DFT results

LAK with a full core hole on r²SCAN geometries predicts that an O atom (neighbours Ga at 1.83 Å (which has 4 O), Ga at 1.99 Å (5 O), Zn at 2.09 Å (4 O); 3.23 Å from the defect) at an O vacancy (charge 0; the missing O was bonded to 2 Ga and 1 Zn; nearest metals Zn at 1.3 Å, Ga at 1.5 Å, Ga at 2.9 Å, Ga at 3.2 Å and Ga at 3.3 Å) in amorphous In-Ga-Zn oxide (In:Ga:Zn = 1:4:1) (1 eV broadening, energy scale calibrated to ZnO's measured peak) (remark: such values missed their lab check; a learned potential made the glass) has an E_onset (O K-edge, σ = 0.25 Mb) of 531.69 eV, a center of mass of the O K-edge XAS spectrum between 528 and 548 eV of 538.46 eV, an O K-edge XANES peak energy (peak 1 of 3) of 533.8 eV, an O K-edge absorption peak energy (2nd of 3 peaks) of 539.1 eV and an oxygen K-edge NEXAFS peak position (3rd peak out of 3) of 544.2 eV. r²SCAN with half a core hole gives an O atom (neighbours Ga at 1.84 Å (which has 4 O), Ga at 1.86 Å (4 O), Zn at 2.02 Å (4 O)) in amorphous ternary oxide containing gallium and zinc in a mole ratio of 1 to 1 (defect-free, melt-quenched sample 2, broadened by 1 eV, energy scale aligned to the experimental peak of ZnO) (remark: such values missed their lab check; a learned potential made the glass) an E_onset (O K-edge, σ = 0.25 Mb) of 532.74 eV, a center of mass of the O K-edge XAS spectrum between 528 and 548 eV of 538.95 eV, an O K-edge XANES peak energy (peak 1 of 3) of 536.6 eV, an O K-edge absorption peak energy (2nd of 3 peaks) of 538.6 eV and an oxygen K-edge NEXAFS peak position (3rd peak out of 3) of 545.6 eV. r²SCAN with half a core hole gives an O atom (neighbours Ga at 1.87 Å (which has 4 O), Ga at 1.92 Å (4 O), In at 2.15 Å (6 O)) in amorphous In-Ga-Zn oxide (In:Ga:Zn = 2:1:1) (defect-free, quenched sample 7, 1 eV broadening, energy scale calibrated to ZnO's measured peak) (remark: such values missed their lab check; a learned potential made the glass) an E_onset (O K-edge, σ = 0.25 Mb) of 532.25 eV, a center of mass of the O K-edge XAS spectrum between 528 and 548 eV of 538.67 eV, an O K-edge XANES peak energy (peak 1 of 2) of 534.8 eV and an O K-edge absorption peak energy (2nd of 2 peaks) of 539.5 eV. r²SCAN with half a core hole gives an O atom (neighbours Ga at 1.93 Å (which has 5 O), In at 2.12 Å (6 O), In at 2.23 Å (6 O), In at 2.26 Å (6 O)) in amorphous ternary oxide containing indium and gallium in a mole ratio of 2 to 1 (defect-free, melt-quenched sample 3, broadened by 1 eV, energy scale aligned to the experimental peak of ZnO) (remark: such values missed their lab check; a learned potential made the glass) an E_onset (O K-edge, σ = 0.25 Mb) of 531.92 eV, a center of mass of the O K-edge XAS spectrum between 528 and 548 eV of 538.72 eV, an O K-edge XANES peak energy (peak 1 of 3) of 534.3 eV, an O K-edge absorption peak energy (2nd of 3 peaks) of 536.2 eV and an oxygen K-edge NEXAFS peak position (3rd peak out of 3) of 538.9 eV. LAK with a full core hole on r²SCAN geometries predicts that an O atom (of a hydroxyl; neighbours Zn at 2.01 Å (which has 4 O), Ga at 2.19 Å (5 O), In at 2.21 Å (6 O); H at 0.980 Å; 0.98 Å from the defect) at interstitial H (charge +1; as a hydroxyl; nearest metals Zn at 2.3 Å, In at 2.3 Å, Zn at 2.4 Å, Ga at 2.7 Å and Zn at 3.0 Å) in amorphous 2:1:3 indium-gallium-zinc oxide (broadening width 1 eV, energies corrected to reproduce the experimental peak in ZnO) (remark: such values missed their lab check; a learned potential made the glass) has an E_onset (O K-edge, σ = 0.25 Mb) of 533.32 eV, a center of mass of the O K-edge XAS spectrum between 528 and 548 eV of 539.59 eV, an O K-edge XANES peak energy (peak 1 of 4) of 535.1 eV, an O K-edge absorption peak energy (2nd of 4 peaks) of 536.3 eV, an oxygen K-edge NEXAFS peak position (3rd peak out of 4) of 540.3 eV and an O K-edge XANES peak energy (peak 4 of 4) of 545.2 eV. r²SCAN with a full core hole predicts that an O atom (neighbours Ga at 1.90 Å (which has 4 O), Zn at 1.91 Å (4 O), In at 2.13 Å (6 O), Ga at 2.25 Å (5 O)) in amorphous In-Ga-Zn oxide (In:Ga:Zn = 5:1:3) (defect-free, quenched sample 6, 1 eV broadening, energy scale calibrated to ZnO's measured peak) (remark: such values missed their lab check; a learned potential made the glass) has an E_onset (O K-edge, σ = 0.25 Mb) of 532.57 eV, a center of mass of the O K-edge XAS spectrum between 528 and 548 eV of 538.63 eV, an O K-edge XANES peak energy (peak 1 of 2) of 534.5 eV and an O K-edge absorption peak energy (2nd of 2 peaks) of 537.4 eV. LAK with a full core hole on r²SCAN geometries predicts that an O atom (neighbours In at 2.03 Å (which has 6 O), In at 2.07 Å (6 O), In at 2.13 Å (6 O)) in amorphous In-Zn oxide (In:Zn = 2:1) (defect-free, quenched sample 1, 1 eV broadening, energy scale calibrated to ZnO's measured peak) (remark: such values missed their lab check; a learned potential made the glass) has an E_onset (O K-edge, σ = 0.25 Mb) of 531.22 eV, a center of mass of the O K-edge XAS spectrum between 528 and 548 eV of 538.73 eV, an O K-edge XANES peak energy (peak 1 of 4) of 533.4 eV, an O K-edge absorption peak energy (2nd of 4 peaks) of 537.1 eV, an oxygen K-edge NEXAFS peak position (3rd peak out of 4) of 538.7 eV and an O K-edge XANES peak energy (peak 4 of 4) of 541.4 eV. r²SCAN with a full core hole predicts that an O atom (neighbours In at 2.14 Å (which has 5 O), In at 2.15 Å (6 O), In at 2.21 Å (5 O), In at 2.38 Å (6 O); 2.42 Å from the defect) at an O vacancy (charge 0; the missing O was bonded to 4 In; nearest metals In at 2.0 Å, In at 2.2 Å, In at 2.5 Å, In at 2.5 Å and In at 3.4 Å) in In2O3 (amorphous) (broadening width 1 eV, energies corrected to reproduce the experimental peak in ZnO) (remark: such values missed their lab check; a learned potential made the glass; it may ionize in a larger cell) has an E_onset (O K-edge, σ = 0.25 Mb) of 530.72 eV, a center of mass of the O K-edge XAS spectrum between 528 and 548 eV of 538.19 eV, an O K-edge XANES peak energy (peak 1 of 3) of 533.4 eV, an O K-edge absorption peak energy (2nd of 3 peaks) of 535.7 eV and an oxygen K-edge NEXAFS peak position (3rd peak out of 3) of 539.4 eV. r²SCAN with half a core hole predicts that the mean spectrum of 64 random O atoms in amorphous 3:1:1 indium-gallium-zinc oxide (1 eV-broadened spectrum of the pristine material, energy-calibrated to the exp. ZnO peak) (remark: such values missed their lab check; a learned potential made the glass) has an E_onset (O K-edge, σ = 0.25 Mb) of 531.61 eV, a center of mass of the O K-edge XAS spectrum between 528 and 548 eV of 538.61 eV, an O K-edge XANES peak energy (peak 1 of 2) of 534.0 eV and an O K-edge absorption peak energy (2nd of 2 peaks) of 538.1 eV. r²SCAN with a full core hole predicts that an O atom (of a hydroxyl; neighbours Ga at 1.90 Å (which has 4 O), Zn at 2.00 Å (5 O); H at 1.000 Å; 1.0 Å from the defect) at interstitial H (charge +1; as a hydroxyl; nearest metals Ga at 2.2 Å, Ga at 2.4 Å, Zn at 2.5 Å, In at 3.0 Å and In at 3.0 Å) in amorphous 3:2:1 indium-gallium-zinc oxide (broadening width 1 eV, energies corrected to reproduce the experimental peak in ZnO) (remark: such values missed their lab check; a learned potential made the glass) has an E_onset (O K-edge, σ = 0.25 Mb) of 533.67 eV, a center of mass of the O K-edge XAS spectrum between 528 and 548 eV of 539.63 eV and a position of the only O K-edge absorption peak of 539.0 eV. LAK with a full core hole on r²SCAN geometries predicts that an O atom (neighbours Ga at 1.88 Å (which has 5 O), In at 2.08 Å (6 O), In at 2.22 Å (6 O)) in amorphous 4:2:3 indium-gallium-zinc oxide (defect-free, melt-quenched sample 5, broadened by 1 eV, energy scale aligned to the experimental peak of ZnO) (remark: such values missed their lab check; a learned potential made the glass) has an E_onset (O K-edge, σ = 0.25 Mb) of 531.55 eV, a center of mass of the O K-edge XAS spectrum between 528 and 548 eV of 538.33 eV, an O K-edge XANES peak energy (peak 1 of 3) of 533.4 eV, an O K-edge absorption peak energy (2nd of 3 peaks) of 538.7 eV and an oxygen K-edge NEXAFS peak position (3rd peak out of 3) of 542.8 eV. r²SCAN with half a core hole gives an O atom (neighbours Ga at 1.81 Å (which has 4 O), Ga at 1.96 Å (5 O), Ga at 2.00 Å (5 O)) in amorphous ternary oxide containing gallium and zinc in a mole ratio of 5 to 1 (defect-free, melt-quenched sample 6, broadened by 1 eV, energy scale aligned to the experimental peak of ZnO) (remark: such values missed their lab check; a learned potential made the glass) an E_onset (O K-edge, σ = 0.25 Mb) of 532.85 eV, a center of mass of the O K-edge XAS spectrum between 528 and 548 eV of 539.31 eV, an O K-edge XANES peak energy (peak 1 of 2) of 535.1 eV and an O K-edge absorption peak energy (2nd of 2 peaks) of 540.7 eV. LAK with a full core hole on r²SCAN geometries gives an O atom (of a hydroxyl; neighbours Ga at 2.19 Å (which has 6 O), In at 2.25 Å (5 O), In at 2.31 Å (6 O); H at 0.971 Å; 0.97 Å from the defect) at interstitial H (charge +1; as a hydroxyl; nearest metals Ga at 2.5 Å, In at 2.6 Å, Ga at 2.6 Å, In at 2.6 Å and Ga at 2.7 Å) in amorphous ternary oxide containing indium and gallium in a mole ratio of 1 to 5 (broadening width 1 eV, energies corrected to reproduce the experimental peak in ZnO) (remark: such values missed their lab check; a learned potential made the glass) an E_onset (O K-edge, σ = 0.25 Mb) of 533.36 eV, a center of mass of the O K-edge XAS spectrum between 528 and 548 eV of 539.08 eV, an O K-edge XANES peak energy (peak 1 of 3) of 535.7 eV, an O K-edge absorption peak energy (2nd of 3 peaks) of 538.8 eV and an oxygen K-edge NEXAFS peak position (3rd peak out of 3) of 542.5 eV. LAK with a full core hole on r²SCAN geometries gives an O atom (neighbours Ga at 1.87 Å (which has 5 O), Ga at 1.88 Å (3 O), In at 2.08 Å (5 O); 2.57 Å from the defect) at an O vacancy (charge 0; the missing O was bonded to 1 In and 2 Ga; nearest metals Ga at 1.6 Å, Ga at 1.6 Å, In at 2.9 Å, Ga at 3.1 Å and Zn at 3.1 Å) in amorphous 1:2:1 indium-gallium-zinc oxide (broadening width 1 eV, energies corrected to reproduce the experimental peak in ZnO) (remark: such values missed their lab check; a learned potential made the glass) an E_onset (O K-edge, σ = 0.25 Mb) of 532.13 eV, a center of mass of the O K-edge XAS spectrum between 528 and 548 eV of 538.51 eV, an O K-edge XANES peak energy (peak 1 of 3) of 535.2 eV, an O K-edge absorption peak energy (2nd of 3 peaks) of 537.7 eV and an oxygen K-edge NEXAFS peak position (3rd peak out of 3) of 545.6 eV. r²SCAN with half a core hole gives the mean spectrum of 8 random O atoms in amorphous ternary oxide containing indium and gallium in a mole ratio of 3 to 1 (defect-free, melt-quenched sample 5, broadened by 1 eV, energy scale aligned to the experimental peak of ZnO) (remark: such values missed their lab check; a learned potential made the glass) an E_onset (O K-edge, σ = 0.25 Mb) of 531.69 eV, a center of mass of the O K-edge XAS spectrum between 528 and 548 eV of 538.57 eV, an O K-edge XANES peak energy (peak 1 of 2) of 534.0 eV and an O K-edge absorption peak energy (2nd of 2 peaks) of 537.0 eV. r²SCAN with half a core hole predicts that an O atom (neighbours Ga at 1.87 Å (which has 4 O), Ga at 1.91 Å (5 O), Zn at 2.02 Å (4 O)) in amorphous 1:1:4 indium-gallium-zinc oxide (defect-free, melt-quenched sample 6, broadened by 1 eV, energy scale aligned to the experimental peak of ZnO) (remark: such values missed their lab check; a learned potential made the glass) has an E_onset (O K-edge, σ = 0.25 Mb) of 532.47 eV, a center of mass of the O K-edge XAS spectrum between 528 and 548 eV of 538.86 eV, an O K-edge XANES peak energy (peak 1 of 3) of 535.9 eV, an O K-edge absorption peak energy (2nd of 3 peaks) of 537.6 eV and an oxygen K-edge NEXAFS peak position (3rd peak out of 3) of 540.5 eV. LAK with a full core hole on r²SCAN geometries predicts that an O atom (of a hydroxyl; neighbours In at 2.18 Å (which has 5 O), In at 2.26 Å (5 O), In at 2.28 Å (5 O); H at 0.999 Å; 1.0 Å from the defect) at interstitial H (charge +1; as a hydroxyl; nearest metals In at 2.5 Å, In at 2.5 Å, Zn at 2.6 Å, In at 2.7 Å and In at 2.7 Å) in low-density a-InGaZnO4 model with ρ = 4.75 g·cm⁻³ (broadening width 1 eV, energies corrected to reproduce the experimental peak in ZnO) (remark: such values missed their lab check; a learned potential made the glass) has an E_onset (O K-edge, σ = 0.25 Mb) of 533.37 eV, a center of mass of the O K-edge XAS spectrum between 528 and 548 eV of 539.36 eV, an O K-edge XANES peak energy (peak 1 of 2) of 534.8 eV and an O K-edge absorption peak energy (2nd of 2 peaks) of 538.7 eV. r²SCAN with a full core hole predicts that an O atom (of a hydroxyl; neighbours Ga at 1.97 Å (which has 5 O), Ga at 1.97 Å (5 O); H at 0.974 Å; 0.97 Å from the defect) at interstitial H (charge +1; as a hydroxyl; nearest metals Ga at 2.4 Å, Ga at 2.5 Å, Ga at 2.9 Å, Ga at 2.9 Å and In at 3.4 Å) in amorphous In-Ga-Zn oxide (In:Ga:Zn = 2:3:1) (1 eV broadening, energy scale calibrated to ZnO's measured peak) (remark: such values missed their lab check; a learned potential made the glass) has an E_onset (O K-edge, σ = 0.25 Mb) of 533.97 eV, a center of mass of the O K-edge XAS spectrum between 528 and 548 eV of 539.68 eV, an O K-edge XANES peak energy (peak 1 of 3) of 535.9 eV, an O K-edge absorption peak energy (2nd of 3 peaks) of 538.8 eV and an oxygen K-edge NEXAFS peak position (3rd peak out of 3) of 541.6 eV. LAK with a full core hole on r²SCAN geometries predicts that the O atom (of those within 4 Å) whose 1s level changes most at an O vacancy (charge 0) in amorphous ternary oxide containing indium and zinc in a mole ratio of 5 to 1 (remark: such values missed their lab check; a learned potential made the glass; most sites may ionize in a larger cell; some sites aren't minima in HSE06; some sites include a lasting rearrangement of the glass) has a mean O K-edge absorption onset over 21 sites (cross-section threshold 0.25 Mb, 1 eV broadening, calibrated to the measured ZnO peak) of 531.29 eV, a lower end of the range of oxygen K-edge onsets across 21 sites (defined at 0.25 Mb, 1 eV spectral broadening, energy axis calibrated with the measured ZnO peak) of 530.43 eV, a 21-site maximum of the O K-shell photoabsorption threshold E_th (0.25 Mb crossing, 1 eV smearing, calibrated to the experimental ZnO peak position) of 531.83 eV, an O K-edge onset std. dev. (1σ, 21 sites) of 0.31 eV, an average O K-edge XAS onset for the 3 atoms with 2 In and 2 Zn nearest neighbors (σ_abs = 0.25 Mb, 1 eV broadening, calibrated against the measured peak of ZnO) of 531.47 eV and an onset energy E_onset of the O K absorption edge at 0.25 Mb (average of the 4 sites with a first coordination shell of 3 In, 1 eV broadening, calibrated against the measured ZnO peak) of 531.07 eV. r²SCAN with half a core hole predicts that an O atom (neighbours Zn at 1.96 Å (which has 5 O), Zn at 1.99 Å (5 O), In at 2.11 Å (6 O), In at 2.25 Å (6 O)) in amorphous 2:1:2 indium-gallium-zinc oxide (defect-free, melt-quenched sample 7, broadened by 1 eV, energy scale aligned to the experimental peak of ZnO) (remark: such values missed their lab check; a learned potential made the glass) has an E_onset (O K-edge, σ = 0.25 Mb) of 531.77 eV, a center of mass of the O K-edge XAS spectrum between 528 and 548 eV of 539.04 eV, an O K-edge XANES peak energy (peak 1 of 4) of 533.3 eV, an O K-edge absorption peak energy (2nd of 4 peaks) of 536.5 eV, an oxygen K-edge NEXAFS peak position (3rd peak out of 4) of 540.0 eV and an O K-edge XANES peak energy (peak 4 of 4) of 545.6 eV. r²SCAN with half a core hole gives an O atom (neighbours Ga at 1.83 Å (which has 5 O), Zn at 1.88 Å (4 O), Zn at 1.94 Å (4 O)) in amorphous ternary oxide containing gallium and zinc in a mole ratio of 1 to 2 (defect-free, melt-quenched sample 6, broadened by 1 eV, energy scale aligned to the experimental peak of ZnO) (remark: such values missed their lab check; a learned potential made the glass) an E_onset (O K-edge, σ = 0.25 Mb) of 532.06 eV, a center of mass of the O K-edge XAS spectrum between 528 and 548 eV of 539.18 eV, an O K-edge XANES peak energy (peak 1 of 3) of 534.5 eV, an O K-edge absorption peak energy (2nd of 3 peaks) of 538.3 eV and an oxygen K-edge NEXAFS peak position (3rd peak out of 3) of 544.5 eV. LAK with a full core hole on r²SCAN geometries gives an O atom (of a hydroxyl; neighbours Zn at 1.88 Å (which has 4 O), In at 2.13 Å (5 O); H at 1.016 Å; 1.02 Å from the defect) at interstitial H (charge +1; as a hydroxyl; nearest metals Zn at 2.3 Å, In at 2.7 Å, Zn at 2.8 Å, In at 2.9 Å and Zn at 3.0 Å) in amorphous In-Zn oxide (In:Zn = 1:2) (1 eV broadening, energy scale calibrated to ZnO's measured peak) (remark: such values missed their lab check; a learned potential made the glass; includes a lasting rearrangement of the glass) an E_onset (O K-edge, σ = 0.25 Mb) of 532.78 eV, a center of mass of the O K-edge XAS spectrum between 528 and 548 eV of 539.73 eV, an O K-edge XANES peak energy (peak 1 of 3) of 534.3 eV, an O K-edge absorption peak energy (2nd of 3 peaks) of 538.8 eV and an oxygen K-edge NEXAFS peak position (3rd peak out of 3) of 545.1 eV. r²SCAN with half a core hole gives an O atom (neighbours Ga at 1.89 Å (which has 4 O), Zn at 2.06 Å (6 O), Ga at 2.12 Å (5 O), In at 2.14 Å (5 O)) in amorphous 3:1:2 indium-gallium-zinc oxide (defect-free, melt-quenched sample 6, broadened by 1 eV, energy scale aligned to the experimental peak of ZnO) (remark: such values missed their lab check; a learned potential made the glass) an E_onset (O K-edge, σ = 0.25 Mb) of 532.24 eV, a center of mass of the O K-edge XAS spectrum between 528 and 548 eV of 539.12 eV, an O K-edge XANES peak energy (peak 1 of 4) of 535.2 eV, an O K-edge absorption peak energy (2nd of 4 peaks) of 537.4 eV, an oxygen K-edge NEXAFS peak position (3rd peak out of 4) of 539.2 eV and an O K-edge XANES peak energy (peak 4 of 4) of 545.9 eV. r²SCAN with half a core hole gives an O atom (of a hydroxyl; neighbours Zn at 2.04 Å (which has 5 O), In at 2.23 Å (6 O), In at 2.38 Å (7 O); H at 0.970 Å; 0.97 Å from the defect) at interstitial H (charge +1; as a hydroxyl; nearest metals In at 2.5 Å, In at 2.7 Å, In at 2.7 Å, In at 2.7 Å and Zn at 2.7 Å) in amorphous In-Ga-Zn oxide (In:Ga:Zn = 2:2:1) (1 eV broadening, energy scale calibrated to ZnO's measured peak) (remark: such values missed their lab check; a learned potential made the glass; includes a lasting rearrangement of the glass) an E_onset (O K-edge, σ = 0.25 Mb) of 533.64 eV, a center of mass of the O K-edge XAS spectrum between 528 and 548 eV of 540.13 eV, an O K-edge XANES peak energy (peak 1 of 2) of 535.4 eV and an O K-edge absorption peak energy (2nd of 2 peaks) of 538.5 eV. r²SCAN with half a core hole gives an O atom (neighbours Zn at 1.91 Å (which has 4 O), In at 2.07 Å (5 O), In at 2.15 Å (4 O); 3.46 Å from the defect) at an O vacancy (charge 0; the missing O was bonded to 3 In and 1 Zn; nearest metals In at 1.9 Å, In at 2.2 Å, Zn at 2.5 Å, In at 2.6 Å and Ga at 3.2 Å) in amorphous In-Ga-Zn oxide (In:Ga:Zn = 4:1:1) (1 eV broadening, energy scale calibrated to ZnO's measured peak) (remark: such values missed their lab check; a learned potential made the glass) an E_onset (O K-edge, σ = 0.25 Mb) of 530.75 eV, a center of mass of the O K-edge XAS spectrum between 528 and 548 eV of 538.25 eV, an O K-edge XANES peak energy (peak 1 of 3) of 534.3 eV, an O K-edge absorption peak energy (2nd of 3 peaks) of 536.4 eV and an oxygen K-edge NEXAFS peak position (3rd peak out of 3) of 539.3 eV. r²SCAN with a full core hole predicts that an O atom (neighbours Ga at 1.86 Å (which has 6 O), Ga at 1.96 Å (6 O), In at 2.10 Å (6 O), Ga at 2.16 Å (5 O)) in amorphous ternary oxide containing indium and gallium in a mole ratio of 1 to 2 (defect-free, melt-quenched sample 1, broadened by 1 eV, energy scale aligned to the experimental peak of ZnO) (remark: such values missed their lab check; a learned potential made the glass) has an E_onset (O K-edge, σ = 0.25 Mb) of 532.45 eV, a center of mass of the O K-edge XAS spectrum between 528 and 548 eV of 539.49 eV, an O K-edge XANES peak energy (peak 1 of 3) of 534.7 eV, an O K-edge absorption peak energy (2nd of 3 peaks) of 540.6 eV and an oxygen K-edge NEXAFS peak position (3rd peak out of 3) of 543.8 eV. r²SCAN with half a core hole predicts that an O atom (neighbours Ga at 1.86 Å (which has 4 O), Zn at 2.00 Å (4 O), Zn at 2.01 Å (4 O), Zn at 2.16 Å (4 O)) in amorphous ternary oxide containing gallium and zinc in a mole ratio of 1 to 5 (defect-free, melt-quenched sample 3, broadened by 1 eV, energy scale aligned to the experimental peak of ZnO) (remark: such values missed their lab check; a learned potential made the glass) has an E_onset (O K-edge, σ = 0.25 Mb) of 531.99 eV, a center of mass of the O K-edge XAS spectrum between 528 and 548 eV of 538.97 eV, an O K-edge XANES peak energy (peak 1 of 3) of 534.5 eV, an O K-edge absorption peak energy (2nd of 3 peaks) of 537.4 eV and an oxygen K-edge NEXAFS peak position (3rd peak out of 3) of 542.6 eV. r²SCAN with a full core hole gives an O atom (neighbours Zn at 1.94 Å (which has 4 O), Zn at 1.94 Å (4 O), In at 2.14 Å (6 O); 3.61 Å from the defect) at an O vacancy (charge 0; the missing O was bonded to 1 In and 3 Zn; nearest metals In at 1.8 Å, Zn at 1.9 Å, Zn at 2.1 Å, Zn at 2.7 Å and Zn at 3.7 Å) in amorphous 5:1:6 indium-gallium-zinc oxide (broadening width 1 eV, energies corrected to reproduce the experimental peak in ZnO) (remark: such values missed their lab check; a learned potential made the glass) an E_onset (O K-edge, σ = 0.25 Mb) of 531.47 eV, a center of mass of the O K-edge XAS spectrum between 528 and 548 eV of 538.31 eV, an O K-edge XANES peak energy (peak 1 of 4) of 534.0 eV, an O K-edge absorption peak energy (2nd of 4 peaks) of 537.5 eV, an oxygen K-edge NEXAFS peak position (3rd peak out of 4) of 542.9 eV and an O K-edge XANES peak energy (peak 4 of 4) of 545.4 eV. LAK with a full core hole on r²SCAN geometries predicts that an O atom (neighbours Ga at 1.78 Å (which has 4 O), In at 2.04 Å (5 O), In at 2.13 Å (5 O)) in amorphous 1:3:2 indium-gallium-zinc oxide (defect-free, melt-quenched sample 8, broadened by 1 eV, energy scale aligned to the experimental peak of ZnO) (remark: such values missed their lab check; a learned potential made the glass) has an E_onset (O K-edge, σ = 0.25 Mb) of 531.91 eV, a center of mass of the O K-edge XAS spectrum between 528 and 548 eV of 538.76 eV, an O K-edge XANES peak energy (peak 1 of 3) of 533.6 eV, an O K-edge absorption peak energy (2nd of 3 peaks) of 535.7 eV and an oxygen K-edge NEXAFS peak position (3rd peak out of 3) of 538.0 eV. r²SCAN with a full core hole gives an O atom (neighbours Zn at 1.89 Å (which has 3 O), Zn at 1.95 Å (4 O), Zn at 1.97 Å (5 O), In at 2.14 Å (5 O); 2.17 Å from the defect) at an O vacancy (charge 0; the missing O was bonded to 1 In and 3 Zn; nearest metals In at 1.7 Å, Zn at 1.8 Å, Zn at 2.1 Å, Zn at 2.5 Å and In at 3.3 Å) in amorphous ternary oxide containing indium and zinc in a mole ratio of 1 to 3 (broadening width 1 eV, energies corrected to reproduce the experimental peak in ZnO) (remark: such values missed their lab check; a learned potential made the glass; it may ionize in a larger cell) an E_onset (O K-edge, σ = 0.25 Mb) of 531.75 eV, a center of mass of the O K-edge XAS spectrum between 528 and 548 eV of 539.06 eV, an O K-edge XANES peak energy (peak 1 of 3) of 535.4 eV, an O K-edge absorption peak energy (2nd of 3 peaks) of 537.0 eV and an oxygen K-edge NEXAFS peak position (3rd peak out of 3) of 542.7 eV. LAK with a full core hole on r²SCAN geometries gives an O atom (neighbours Ga at 1.81 Å (which has 4 O), Ga at 1.86 Å (4 O), Zn at 1.91 Å (4 O)) in amorphous ternary oxide containing gallium and zinc in a mole ratio of 2 to 1 (defect-free, melt-quenched sample 7, broadened by 1 eV, energy scale aligned to the experimental peak of ZnO) (remark: such values missed their lab check; a learned potential made the glass) an E_onset (O K-edge, σ = 0.25 Mb) of 533.13 eV, a center of mass of the O K-edge XAS spectrum between 528 and 548 eV of 538.58 eV, an O K-edge XANES peak energy (peak 1 of 2) of 536.0 eV and an O K-edge absorption peak energy (2nd of 2 peaks) of 539.7 eV. r²SCAN with a full core hole predicts that an O atom (neighbours Zn at 2.05 Å (which has 4 O), In at 2.21 Å (5 O), In at 2.22 Å (5 O), In at 2.27 Å (5 O); 1.64 Å from the defect) at an O vacancy (charge +2; the missing O was bonded to 2 In and 1 Zn; nearest metals Zn at 1.9 Å, In at 2.2 Å, In at 2.3 Å, In at 3.2 Å and In at 3.5 Å) in amorphous 10:1:1 indium-gallium-zinc oxide (broadening width 1 eV, energies corrected to reproduce the experimental peak in ZnO) (remark: such values missed their lab check; a learned potential made the glass) has an E_onset (O K-edge, σ = 0.25 Mb) of 531.33 eV, a center of mass of the O K-edge XAS spectrum between 528 and 548 eV of 538.19 eV, an O K-edge XANES peak energy (peak 1 of 2) of 532.9 eV and an O K-edge absorption peak energy (2nd of 2 peaks) of 538.5 eV.